DFT results

Within PBEsol, Co3ScZr2 in Immm, no. 71 (constrained to the Zr2ScRh3 lattice) is found to have a DOS within ~0.2 eV of E_F of 0.869 states/eV per atom.

B3 beryllium monosulfide (+0.75% (111) biaxial strain) was studied in optPBE-vdW, where its hole effective mass m_h* harmonically averaged over directions equals 0.512 m0, its strain-induced change in total energy equals 1.091 meV atom⁻¹ and its average in-plane stress (σ_xx + σ_yy)/2 (tensile > 0) equals 1.639 GPa.

Within TPSS, Ta2Se3 in P21/m (+1% uniaxial strain along [100]) is found to have a DOS within ~0.2 eV of E_F of 0.421 states/eV per atom.

Al2Mo3 in P4/mbm, no. 127 was studied in r2SCAN, where its volume per atom equals 15.2 Å³ per atom.

L1₂-ordered AgPt3 (uniaxial [110] strain of +0.5%) was studied in EAM (force field), where its strain-induced change in total energy equals 0.219 meV atom⁻¹ and its uniaxial stress σ (positive in tension) equals 0.922 GPa.

Within r2SCAN, Mg2Al2MnS6 in C2/m is found to have a theoretical energy band gap of 1.52 eV.

Within r2SCANh, CuSiF6 in P-31c is found to have a magnetic moment per atom of 0.12 μB per atom.

GaCdCo2Ir2Ti2 in P-4m2, no. 115 was studied in rVV10, where its formation energy equals -0.43 eV per atom.

Mn2RuV in P4/mmm, no. 123 was studied in vdW-DF-cx (remark: not the ground state), where its DOS within ~0.2 eV of E_F equals 1.378 states/eV per atom, its Fermi-surface average of v_F equals 2.996 10⁵ m/s, its spin polarization near the Fermi level equals -3.49 % and its largest on-site spin moment equals 1.419 μB.

Within PET-OMAD-S (machine-learned potential), moissanite-6H (carborundum) (starting from P63mc structure 1) is found to have a structural energy difference relative to the R3m form of -1.24 meV atom⁻¹.

AsSF in P21, no. 4 was studied in rVV10, where its hole effective mass m_h* harmonically averaged over directions equals 1.149 m0.

Fe17La2 in R-3m, no. 166 was studied in HSE12s, where its DOS within ~0.4 eV of E_F equals 0.415 states/eV per atom, its spin polarization near the Fermi level equals -47.90 % and its largest on-site spin moment equals 3.222 μB.

Within HSE06, ordered RbTe0.75Se0.25 in Pm, no. 6 (constrained to the Cs4Te3Se lattice) is found to have a theoretical smallest direct gap of 1.697 eV and a median optical excitation energy of 5.674 eV.

Al2GaSb3 in P3m1, no. 156 was studied in HSE06, where its theoretical energy band gap equals 1.08 eV.

TiMoCo3Pt3 in P-4m2 (-2.25% biaxial strain in the (001) plane) was studied in EAM (force field), where its strain-induced change in total energy equals 7.752 meV atom⁻¹ and its average in-plane stress (σ_xx + σ_yy)/2 (tensile > 0) equals -4.129 GPa.

TaHfSeTe3 in Pm, no. 6 (-2% (001) biaxial strain) was studied in N12, where its DOS within ~0.2 eV of E_F equals 0.468 states/eV per atom.